Relaxed structures from a DFT study of these cases:
- C on O's site with added H near the interface of amorphous Al2O3 on amorphous InGaZn4O7
- C on O's site near the interface of amorphous Al2O3 on amorphous InGaZn4O7

They can include metastable forms and reference structures, such as a clean host or a free molecule. Learned potentials proposed many of the starting structures, and made any amorphous part.

A periodic cell (Al52CGa11In11O154Zn44, charge +2), relaxed in r2SCAN:
273
Lattice="11 0 0 0 11 0 0 0 25.5228" pbc="T T T"
O 2.205 0.318 0.016
Al 3.645 1.352 0.035
Zn 3.595 4.384 0.05
Zn 0.569 1.319 0.175
O 5.542 3.894 0.16
O 8.582 7.754 0.181
Zn 2.31 6.928 0.316
Al 10.698 4.579 0.35
Zn 10.542 7.903 0.426
Zn 5.11 8.643 0.379
Ga 6.668 0.5 0.509
In 7.575 5.824 0.65
O 7.025 9.73 0.588
O 3.226 8.823 0.782
Zn 8.633 2.32 1.391
O 3.001 5.592 1.444
O 6.027 7.203 1.434
O 3.976 1.88 1.695
O 10.43 1.559 1.812
O 7.771 3.992 2.042
O 6.898 1.364 2.117
O 10.848 4.474 2.145
O 0.863 7.612 2.096
In 7.751 8.456 2.128
In 5.728 3.192 2.245
Zn 4.473 6.521 2.365
Zn 1.348 5.715 2.55
O 8.706 6.613 2.589
Zn 2.365 8.877 2.591
Zn 10.676 10.9 2.752
Ga 3.054 0.95 3.006
O 9.536 9.362 2.989
O 1.664 10.673 3.012
Zn 0.323 2.773 3.155
O 4.885 4.868 3.291
Zn 10.473 7.664 3.502
In 8.941 4.81 3.62
O 3.795 7.902 3.612
O 6.957 9.591 3.67
Zn 6.315 0.619 3.835
O 2.151 2.403 3.798
O 4.387 10.976 3.812
O 5.494 2.496 4.359
O 1.934 5.46 4.43
Zn 5.25 8.972 4.404
In 3.423 3.845 4.587
Ga 8.658 10.018 4.627
O 10.181 3.364 4.698
O 10.293 0.181 4.791
Zn 5.752 5.744 4.795
O 0.946 8.403 4.849
O 9.944 6.342 5.049
Zn 1.087 10.361 5.016
Zn 2.612 7.282 5.052
O 7.567 5.007 5.265
O 7.668 0.442 5.374
O 6.364 7.378 5.541
Zn 4.256 0.506 5.678
In 0.356 4.828 5.722
Zn 9.403 1.576 5.915
Ga 8.145 6.866 5.881
O 8.914 8.673 5.883
O 4.615 4.663 6.036
In 6.439 3.23 6.128
O 2.4 0.178 6.203
O 5.028 9.742 6.198
O 1.75 3.525 6.627
In 10.792 7.984 6.566
O 3.247 7.688 6.83
Zn 1.417 1.603 6.945
Zn 6.614 10.768 6.881
O 5.365 1.44 7.027
O 8.177 2.492 7.15
Zn 5.308 8.087 7.152
O 0.533 6.152 7.422
Zn 2.788 9.553 7.408
O 10.644 1.444 7.639
O 8.677 6.831 7.737
O 0.794 9.352 7.704
Zn 4.599 5.085 7.908
O 6.194 4.041 8.143
Zn 2.278 6.787 8.212
O 6.748 9.574 8.407
Zn 4.133 1.152 8.483
Ga 1.876 3.775 8.47
O 5.558 6.716 8.489
Zn 9.617 2.865 8.553
Zn 10.997 10.807 8.65
Zn 7.269 5.622 8.681
Zn 6.881 2.36 8.755
O 2.462 2.051 8.856
Zn 10.205 5.73 8.916
O 3.033 5.062 9.042
O 3.846 10.255 8.962
In 8.382 8.495 9.084
O 0.312 3.971 9.406
O 8.707 4.521 9.389
O 9.43 10.181 9.726
O 5.608 1.336 9.863
O 2.428 7.672 9.869
Zn 5.698 10.195 9.971
O 8.39 2.114 10.09
Zn 5.54 7.39 10.245
O 10.437 7.133 10.252
O 1.117 10.93 10.321
O 7.49 7.162 10.437
In 2.803 9.588 10.679
Ga 8.437 0.425 10.813
In 1.931 1.714 10.929
Zn 3.536 5.014 11.02
Ga 1.099 7.243 11.034
Ga 8.362 3.771 11.108
O 6.297 4.216 11.083
O 4.712 8.694 11.292
Ga 4.901 1.857 11.423
O 3.524 3.066 11.433
Zn 0.356 4.466 11.352
Zn 10.686 9.992 11.45
O 7.024 10.452 11.397
C 5.552 5.134 11.571
Zn 8.97 7.005 11.726
O 3.608 0.382 11.833
O 9.543 5.011 11.874
O 1.767 5.736 11.991
O 1.193 8.809 12.012
O 0.6 2.722 12.149
O 9.649 0.487 12.183
O 9.418 8.72 12.614
O 8.307 2.747 12.79
Zn 7.774 9.66 13.011
Ga 10.082 2.042 13.138
Zn 4.785 8.069 13.087
O 5.533 1.651 13.215
Zn 6.519 5.704 13.185
Al 4.047 0.486 13.56
Zn 0.035 8.58 13.669
Zn 9.705 5.302 13.833
O 8.147 6.399 13.778
O 3.085 7.482 13.845
Al 2.012 6.045 13.982
Ga 7.075 2.494 14.129
Zn 1.523 2.683 14.13
Zn 4.299 3.223 14.155
O 2.73 4.397 14.202
O 0.229 6.672 14.165
O 6.385 8.327 14.16
O 0.188 1.195 14.31
O 3.108 1.614 14.387
O 10.408 3.652 14.402
O 6.204 4.144 14.372
O 4.253 9.909 14.359
O 7.228 10.652 14.609
O 1.288 9.595 14.803
Al 2.866 8.828 14.983
Al 7.649 7.436 15.154
Al 5.839 9.777 15.325
Al 0.41 10.994 15.498
O 7.818 1.919 15.721
O 1.78 6.007 15.91
O 9.213 7.796 15.923
O 9.753 10.414 15.925
Al 8.189 0.216 15.956
O 4.345 5.68 16.012
Al 0.134 6.746 16.031
Al 10.723 3.738 16.122
Al 2.901 4.481 16.134
Al 5.906 4.772 16.128
O 4.636 3.22 16.156
O 1.468 3.255 16.231
O 6.828 6.385 16.27
O 5.348 0.119 16.579
O 10.11 5.389 16.567
O 3.256 8.373 16.615
O 6.588 8.905 16.702
O 0.944 0.527 17.002
O 7.414 4.145 17.022
Al 9.838 9.015 17.017
Al 4.856 1.768 17.131
O 0.419 8.21 17.078
O 9.844 2.813 17.265
Al 1.635 1.987 17.513
Al 3.581 6.476 17.455
Al 7.966 2.496 17.564
Al 8.582 5.349 17.576
O 7.793 0.119 17.712
Al 6.471 7.458 17.845
O 3.302 1.531 17.939
O 3.055 4.727 17.913
Al 1.987 8.643 17.871
Al 6.164 10.282 18.024
O 6.177 2.327 18.216
O 5.089 6.508 18.451
O 7.833 6.602 18.591
O 2.486 7.186 18.651
O 9.502 9.463 18.688
O 2.268 10.052 18.841
O 1.109 2.929 18.908
O 5.964 8.82 19.05
Al 10.223 3.07 19.133
O 9.23 4.587 19.111
O 8.785 1.937 19.171
O 5.138 0.154 19.343
Al 8.99 0.178 19.287
Al 3.372 0.36 19.273
Al 2.521 4.17 19.479
Al 5.771 3.095 19.74
O 3.962 3.107 20.096
O 6.499 4.684 20.075
O 1.166 5.285 20.073
Al 5.231 5.916 20.117
O 0.763 8.419 20.122
Al 10.034 8.511 20.076
Al 8.232 5.621 20.177
O 10.708 0.27 20.264
Al 2.055 6.949 20.35
Al 1.218 10.15 20.428
O 9.38 6.997 20.485
O 3.599 5.581 20.65
Al 5.046 8.649 20.576
O 7.77 10.789 20.555
O 2.474 0.436 20.802
Al 6.135 0.358 20.917
O 10.575 3.033 20.962
O 3.319 8.342 20.986
O 5.919 2.082 21.172
O 5.88 7.173 21.192
Al 0.605 4.37 21.441
Al 10.772 1.433 21.69
O 9.558 9.197 21.655
O 5.304 9.984 21.668
Al 4.257 2.643 21.857
O 8.399 5.555 22.04
O 2.22 3.755 22.062
O 1.846 6.637 22.149
Al 9.053 7.302 22.206
Al 8.425 10.476 22.235
O 0.977 10.069 22.36
O 9.25 1.125 22.518
Al 3.311 5.342 22.524
Al 2.373 0.322 22.595
O 3.981 1.152 22.786
O 4.736 4.096 22.814
Al 2.986 8.08 22.758
O 6.85 0.327 22.973
O 1.086 1.611 22.963
O 10.815 4.816 22.979
O 7.653 7.954 23.006
Al 5.993 7.234 23.09
O 4.228 6.844 23.169
Al 8.982 4.578 23.348
O 10.452 7.501 23.3
O 7.576 3.385 23.393
Al 10.638 9.321 23.384
Al 5.082 10.562 23.397
Al 7.914 1.665 23.539
O 3.274 9.851 23.504
Al 0.829 6.358 23.666
Al 1.664 3.268 23.789
O 8.983 9.956 23.906
Al 6.064 4.224 23.992
O 2.306 5.103 24.105
O 5.777 8.876 24.101
O 6.553 5.89 24.208
O 1.944 7.876 24.228
Al 7.725 8.892 24.564
O 3.046 2.74 24.758
Al 2.139 9.572 25.025
O 5.072 0.41 25.09
O 0.416 3.161 25.119
O 9.091 4.734 25.13
O 0.315 9.559 25.099
O 8.03 1.476 25.265
O 0.368 6.145 25.442

A periodic cell (Al52CGa11In11O154Zn44, charge +2), relaxed in r2SCAN:
273
Lattice="11 0 0 0 11 0 0 0 25.5228" pbc="T T T"
O 2.197 0.321 0.026
Al 3.636 1.357 0.03
Zn 3.594 4.372 0.065
Zn 0.566 1.334 0.169
O 5.535 3.882 0.154
Zn 2.353 6.886 0.247
O 8.584 7.764 0.189
Al 10.69 4.595 0.356
Zn 5.099 8.649 0.379
Ga 6.667 0.502 0.495
Zn 10.546 7.91 0.46
O 7.019 9.735 0.589
In 7.571 5.833 0.664
O 3.209 8.807 0.774
Zn 8.636 2.317 1.39
O 2.993 5.594 1.449
O 6.007 7.217 1.431
O 3.971 1.886 1.689
O 10.433 1.565 1.81
O 6.894 1.359 2.106
O 7.776 3.975 2.052
O 10.842 4.487 2.15
O 0.827 7.628 2.135
In 7.743 8.458 2.132
In 5.734 3.186 2.235
Zn 4.466 6.526 2.371
Zn 1.334 5.743 2.549
O 8.634 6.593 2.583
Zn 2.363 8.864 2.582
Zn 10.679 10.898 2.733
Ga 3.048 0.948 2.992
O 9.535 9.364 2.99
O 1.661 10.665 3.006
Zn 0.317 2.785 3.157
O 4.903 4.867 3.277
In 8.938 4.815 3.631
Zn 10.496 7.704 3.576
O 3.778 7.897 3.625
O 6.952 9.597 3.674
Zn 6.303 0.598 3.806
O 2.147 2.401 3.787
O 4.373 10.964 3.8
O 5.471 2.47 4.344
O 1.934 5.476 4.434
Zn 5.242 8.963 4.407
In 3.417 3.857 4.545
Ga 8.666 10.044 4.616
O 10.195 3.381 4.713
O 10.301 0.2 4.776
Zn 5.776 5.746 4.788
O 0.951 8.427 4.925
O 9.938 6.353 5.03
Zn 1.101 10.388 5.002
Zn 2.616 7.295 5.093
O 7.571 5 5.296
O 7.664 0.461 5.35
O 6.385 7.4 5.505
Zn 4.256 0.537 5.656
In 0.364 4.858 5.742
Zn 9.432 1.6 5.897
Ga 8.168 6.908 5.855
O 8.946 8.703 5.87
O 4.629 4.641 5.991
In 6.433 3.187 6.098
O 2.406 0.195 6.208
O 4.981 9.743 6.198
O 1.748 3.53 6.646
In 10.793 8.047 6.656
Zn 6.613 10.763 6.834
O 3.288 7.681 6.868
O 5.365 1.416 7.03
Zn 1.437 1.611 6.981
O 8.197 2.496 7.123
Zn 5.367 8.11 7.178
O 0.541 6.195 7.434
Zn 2.886 9.583 7.366
O 10.656 1.414 7.633
O 8.689 6.858 7.718
Zn 4.594 5.076 7.838
O 0.893 9.327 7.824
O 6.159 3.961 8.13
Zn 2.262 6.875 8.264
Zn 7.389 5.45 8.393
O 5.702 6.633 8.358
O 6.711 9.582 8.362
Zn 4.188 1.238 8.549
Ga 1.907 3.79 8.485
Zn 9.686 2.826 8.578
Zn 6.974 2.306 8.71
Zn 10.993 10.799 8.688
O 2.514 2.087 8.913
Zn 10.235 5.72 8.947
O 3.043 5.125 8.99
O 3.883 10.267 9.02
In 8.24 8.442 9.167
O 8.757 4.462 9.322
O 0.348 3.995 9.405
O 9.399 10.113 9.717
O 5.639 1.493 9.923
Zn 5.676 10.367 9.887
O 2.491 7.656 9.999
O 8.441 2.052 10.099
Zn 5.653 6.454 10.216
O 10.43 7.141 10.251
O 1.058 0.032 10.352
O 7.466 7.064 10.508
In 2.643 9.643 10.635
Ga 8.402 0.351 10.808
In 2.174 1.712 11.03
Zn 3.439 5.227 10.989
Ga 8.343 3.754 11.092
Ga 1.055 7.242 11.084
O 6.986 10.286 11.292
Ga 5.386 2.607 11.368
O 3.674 3.295 11.448
O 6.52 4.119 11.411
Zn 0.379 4.38 11.361
Zn 10.637 9.976 11.449
Zn 8.966 6.934 11.75
O 3.544 0.19 11.754
O 9.585 4.96 11.823
O 1.706 5.739 12.031
O 4.737 7.951 11.98
O 1.108 8.816 12.031
O 0.669 2.641 12.132
C 4.967 6.761 12.071
O 9.568 0.396 12.216
O 9.314 8.652 12.656
O 8.423 2.73 12.853
Zn 6.423 5.428 12.956
Zn 7.628 9.55 13
O 5.623 1.675 13.07
Ga 10.122 1.959 13.085
Al 4.148 0.492 13.373
O 8.044 6.25 13.678
Zn 10.936 8.574 13.704
Zn 9.648 5.212 13.79
Al 1.89 6.027 14.026
O 2.96 7.448 13.968
O 3.151 1.666 14.119
Ga 7.105 2.429 14.09
Zn 1.511 2.674 14.135
Zn 4.293 3.236 14.093
O 2.727 4.431 14.23
O 0.151 6.659 14.194
O 0.161 1.194 14.343
O 6.299 8.232 14.335
O 10.546 3.694 14.398
O 6.177 4.073 14.377
Zn 4.798 6.925 14.384
O 4.215 10.01 14.381
O 7.155 10.614 14.573
O 1.206 9.601 14.799
Al 2.834 8.935 14.908
Al 7.664 7.303 15.072
Al 5.766 9.752 15.328
Al 0.335 10.978 15.515
O 7.795 1.88 15.714
Al 8.106 0.167 15.939
O 4.376 5.753 15.937
O 9.179 7.751 15.893
O 9.682 10.381 15.922
O 1.725 5.954 15.96
Al 0.085 6.727 16.048
Al 10.739 3.738 16.131
Al 2.873 4.447 16.129
Al 5.938 4.71 16.131
O 1.485 3.206 16.244
O 4.573 3.265 16.173
O 6.828 6.349 16.274
O 5.339 0.153 16.596
O 10.082 5.367 16.598
O 3.22 8.394 16.559
O 6.529 8.957 16.773
O 0.903 0.491 17.018
O 7.421 4.102 17.02
Al 9.775 8.981 17.007
Al 4.829 1.786 17.134
O 0.371 8.203 17.079
O 9.85 2.796 17.263
Al 3.542 6.516 17.444
Al 1.599 1.951 17.53
Al 7.96 2.434 17.556
Al 8.562 5.324 17.591
O 7.771 0.158 17.722
Al 1.955 8.672 17.825
O 3.275 1.524 17.94
O 3.094 4.765 17.886
Al 6.469 7.49 17.859
Al 6.135 10.296 18.043
O 6.148 2.341 18.215
O 5.068 6.532 18.419
O 7.815 6.596 18.59
O 2.458 7.223 18.635
O 9.459 9.454 18.681
O 2.249 10.051 18.84
O 1.106 2.947 18.899
Al 10.209 3.073 19.131
O 9.213 4.584 19.129
O 5.964 8.832 19.098
O 8.777 1.941 19.181
Al 8.971 0.179 19.285
Al 3.355 0.355 19.277
O 5.116 0.164 19.363
Al 2.521 4.191 19.45
Al 5.755 3.107 19.74
O 3.944 3.126 20.086
O 6.478 4.7 20.065
O 1.164 5.293 20.057
Al 5.216 5.938 20.096
O 0.738 8.421 20.136
Al 10.009 8.517 20.074
Al 8.214 5.624 20.185
O 10.691 0.266 20.259
Al 2.036 6.97 20.34
Al 1.2 10.148 20.429
O 9.358 7.003 20.485
O 3.586 5.602 20.633
Al 5.033 8.66 20.599
O 7.752 10.804 20.559
O 2.451 0.439 20.802
Al 6.118 0.372 20.931
O 10.58 3.034 20.957
O 3.299 8.358 20.986
O 5.897 2.099 21.175
O 5.859 7.174 21.201
Al 0.606 4.376 21.43
Al 10.763 1.434 21.687
O 9.533 9.202 21.653
O 5.287 9.997 21.684
Al 4.23 2.662 21.854
O 8.385 5.561 22.046
O 2.22 3.767 22.068
O 1.832 6.638 22.142
Al 9.034 7.312 22.205
Al 8.412 10.487 22.235
O 0.957 10.08 22.365
O 9.242 1.134 22.515
Al 3.302 5.358 22.519
Al 2.358 0.331 22.596
O 3.962 1.168 22.785
O 4.725 4.113 22.812
Al 2.966 8.094 22.753
O 6.837 0.343 22.973
O 1.074 1.622 22.966
O 10.813 4.821 22.972
O 7.638 7.955 23.016
Al 5.978 7.24 23.099
O 4.208 6.862 23.174
O 10.434 7.508 23.296
O 7.57 3.396 23.394
Al 8.977 4.587 23.35
Al 10.622 9.326 23.392
Al 5.067 10.57 23.404
Al 7.907 1.677 23.536
O 3.257 9.862 23.508
Al 0.807 6.369 23.658
Al 1.651 3.282 23.79
O 8.969 9.964 23.906
Al 6.056 4.233 23.989
O 2.303 5.12 24.112
O 5.765 8.886 24.104
O 6.533 5.899 24.223
O 1.919 7.889 24.215
Al 7.72 8.894 24.57
O 3.028 2.746 24.761
Al 2.122 9.576 25.029
O 5.063 0.416 25.089
O 0.405 3.176 25.121
O 9.086 4.75 25.131
O 0.3 9.565 25.108
O 8.031 1.482 25.26
O 0.369 6.158 25.445

A periodic cell (Al52CGa11In11O154Zn44, charge +2), relaxed in r2SCAN:
273
Lattice="11 0 0 0 11 0 0 0 25.5228" pbc="T T T"
O 2.202 0.328 0.022
Al 3.64 1.365 0.03
Zn 3.583 4.375 0.052
Zn 0.563 1.326 0.17
O 5.522 3.872 0.168
O 8.588 7.776 0.2
Zn 2.338 6.912 0.286
Al 10.696 4.586 0.351
Zn 10.551 7.909 0.439
Zn 5.11 8.66 0.386
Ga 6.669 0.515 0.505
O 7.023 9.745 0.604
In 7.582 5.841 0.661
O 3.225 8.823 0.785
Zn 8.643 2.325 1.41
O 3.009 5.595 1.446
O 6.027 7.215 1.444
O 3.967 1.893 1.693
O 10.438 1.558 1.825
O 6.892 1.37 2.125
O 7.77 3.988 2.054
O 10.855 4.47 2.148
O 0.859 7.606 2.114
In 7.753 8.459 2.138
In 5.723 3.189 2.252
Zn 4.484 6.512 2.369
Zn 1.358 5.716 2.55
O 8.698 6.605 2.594
Zn 2.37 8.858 2.59
Zn 10.678 10.89 2.748
Ga 3.06 0.942 2.994
O 9.543 9.349 3.011
O 1.672 10.664 3.002
Zn 0.347 2.771 3.156
O 4.9 4.863 3.308
Zn 10.485 7.654 3.518
In 8.961 4.801 3.617
O 3.798 7.886 3.623
O 6.964 9.566 3.702
Zn 6.335 0.589 3.817
O 2.165 2.387 3.816
O 4.402 10.958 3.787
O 5.45 2.472 4.396
O 1.954 5.446 4.43
Zn 5.231 8.979 4.403
In 3.445 3.834 4.61
O 10.212 3.36 4.712
Ga 8.684 9.994 4.653
O 10.316 0.165 4.794
Zn 5.772 5.752 4.805
O 0.985 8.402 4.864
O 9.966 6.334 5.04
Zn 1.125 10.362 4.989
Zn 2.639 7.254 5.076
O 7.581 4.984 5.256
O 7.681 0.431 5.353
Zn 4.292 0.575 5.634
O 6.412 7.378 5.552
In 0.386 4.829 5.734
Zn 9.425 1.581 5.88
Ga 8.188 6.832 5.884
O 8.961 8.667 5.936
In 6.444 3.236 6.144
O 4.643 4.671 6.059
O 2.441 0.187 6.175
O 4.958 9.739 6.207
O 1.814 3.517 6.621
In 10.859 8.001 6.594
Zn 6.607 10.763 6.836
Zn 1.448 1.606 6.889
O 3.299 7.628 6.854
O 5.379 1.42 7.045
O 8.191 2.466 7.125
Zn 5.376 8.078 7.156
Zn 2.942 9.556 7.311
O 0.586 6.16 7.42
O 10.686 1.418 7.582
O 8.703 6.747 7.717
O 0.944 9.294 7.77
Zn 4.639 5.114 7.932
O 6.205 4.02 8.18
Zn 2.296 6.838 8.277
O 6.754 9.547 8.335
Zn 4.184 1.194 8.537
Zn 9.683 2.804 8.535
Ga 1.933 3.738 8.464
O 5.594 6.727 8.517
Zn 0.076 10.8 8.603
Zn 6.975 2.341 8.737
Zn 7.317 5.549 8.761
O 2.518 2.039 8.916
Zn 10.229 5.68 8.901
In 8.389 8.434 8.989
O 3.9 10.204 9.009
O 3.061 5.054 9.072
O 8.778 4.398 9.346
O 0.359 3.956 9.353
O 9.45 10.105 9.589
Zn 5.693 10.343 9.846
O 5.648 1.429 9.898
O 2.534 7.556 10.03
O 8.48 1.974 10.086
O 10.471 7.097 10.209
Zn 5.717 7.391 10.262
O 1.071 10.952 10.304
O 7.602 7.057 10.35
In 2.662 9.569 10.624
Ga 8.395 0.249 10.704
In 2.163 1.611 11.021
Zn 3.075 4.916 11.041
Ga 8.374 3.647 11.092
Ga 1.067 7.176 11.099
O 6.996 10.209 11.241
Zn 0.251 4.276 11.309
Zn 10.614 9.815 11.301
Ga 5.4 2.484 11.385
O 6.566 3.921 11.372
O 3.674 3.167 11.478
O 3.556 0.127 11.739
Zn 8.993 6.908 11.743
O 9.528 4.922 11.836
O 4.734 7.676 11.844
O 1.554 5.618 12.042
O 1.139 8.781 11.978
O 9.544 0.235 12.134
O 0.605 2.532 12.055
O 9.365 8.641 12.546
C 5.151 6.773 12.646
Zn 6.546 5.392 12.74
Ga 10.117 1.74 12.933
O 8.527 2.712 12.953
Zn 7.682 9.539 13.006
O 5.605 1.62 13.101
Al 4.101 0.443 13.382
O 8.068 6.176 13.702
Zn 10.989 8.654 13.654
Zn 9.601 5.107 13.825
O 3.09 1.674 14.024
Ga 7.115 2.383 14.12
Zn 4.302 3.201 14.076
Al 1.495 5.795 14.126
O 2.49 7.36 14.085
Zn 1.47 2.666 14.187
O 10.949 6.802 14.203
O 6.525 8.371 14.15
O 6.186 4.064 14.319
O 2.902 4.585 14.279
Zn 4.177 6.47 14.283
O 10.99 1.381 14.441
O 0.174 4.227 14.359
O 4.167 9.933 14.351
O 7.139 10.762 14.547
O 1.19 9.767 14.737
Al 2.732 8.891 14.91
Al 7.643 7.313 15.011
Al 5.783 9.726 15.2
Al 0.292 0.083 15.527
O 7.864 1.936 15.777
O 9.083 7.901 15.911
O 9.657 10.487 15.931
Al 8.048 0.206 15.978
Al 10.852 6.908 16.001
Al 5.956 4.761 16.058
O 1.359 5.723 16.062
O 4.327 5.777 16.056
O 1.68 3.166 16.231
O 4.621 3.287 16.18
Al 0.115 4.199 16.206
Al 3.008 4.402 16.2
O 6.796 6.401 16.249
O 5.355 0.217 16.536
O 9.888 5.55 16.523
O 3.124 8.351 16.561
O 6.28 8.913 16.709
O 0.899 0.526 17.035
O 7.398 4.182 16.981
O 0.319 8.305 17.043
Al 9.723 9.102 17.02
Al 4.892 1.81 17.165
O 10.082 3.118 17.171
Al 1.634 1.97 17.534
Al 8.097 2.623 17.465
Al 3.548 6.548 17.545
Al 8.5 5.408 17.583
O 7.736 10.955 17.726
Al 6.425 7.505 17.837
Al 1.898 8.686 17.828
O 3.313 1.537 17.943
O 3.097 4.798 17.947
Al 6.064 10.265 17.971
O 6.239 2.363 18.224
O 5.053 6.574 18.491
O 7.768 6.641 18.615
O 2.404 7.248 18.66
O 9.505 9.469 18.72
O 2.224 10.062 18.841
O 8.948 1.901 18.91
O 1.179 2.969 18.92
Al 10.294 3.151 19.04
O 9.148 4.584 19.103
O 5.987 8.851 19.104
Al 8.969 0.167 19.233
O 5.105 0.168 19.323
Al 3.344 0.357 19.265
Al 2.546 4.207 19.514
Al 5.789 3.116 19.734
O 3.983 3.131 20.105
O 6.481 4.712 20.091
O 1.147 5.317 20.066
Al 5.22 5.943 20.142
Al 10.014 8.519 20.099
Al 8.198 5.64 20.19
O 0.738 8.434 20.178
O 10.698 0.277 20.286
Al 2.012 6.993 20.364
Al 1.194 10.167 20.442
O 9.369 6.997 20.495
Al 5.054 8.662 20.599
O 7.793 10.89 20.562
O 3.582 5.598 20.652
O 2.47 0.435 20.806
Al 6.125 0.367 20.853
O 10.555 3.061 20.905
O 3.322 8.357 20.997
O 5.937 2.087 21.164
O 5.872 7.183 21.229
Al 0.576 4.391 21.425
Al 10.758 1.471 21.663
O 9.515 9.205 21.666
O 5.324 10.015 21.668
Al 4.29 2.646 21.854
O 2.192 3.792 22.051
O 8.374 5.569 22.054
O 1.836 6.654 22.158
Al 9.036 7.316 22.218
Al 8.43 10.529 22.24
O 0.973 10.076 22.385
O 9.256 1.173 22.537
Al 3.293 5.355 22.526
Al 2.368 0.336 22.595
O 3.981 1.168 22.787
O 4.725 4.105 22.821
Al 2.981 8.098 22.765
O 1.079 1.635 22.94
O 6.863 0.34 23.02
O 10.796 4.824 22.975
Al 5.983 7.242 23.12
O 7.649 7.941 23.05
O 4.213 6.852 23.188
O 10.442 7.516 23.307
O 7.561 3.4 23.412
Al 8.966 4.593 23.356
Al 10.632 9.335 23.399
Al 5.094 10.588 23.396
O 3.278 9.867 23.51
Al 7.915 1.686 23.563
Al 0.815 6.371 23.667
Al 1.647 3.278 23.773
O 8.985 9.979 23.914
Al 6.048 4.231 24.009
O 2.294 5.113 24.112
O 5.771 8.894 24.111
O 6.528 5.895 24.245
O 1.934 7.892 24.233
Al 7.728 8.914 24.574
O 3.023 2.745 24.752
Al 2.137 9.582 25.03
O 5.07 0.427 25.097
O 0.403 3.166 25.114
O 9.088 4.75 25.138
O 0.312 9.57 25.12
O 8.041 1.494 25.288
O 0.369 6.152 25.448
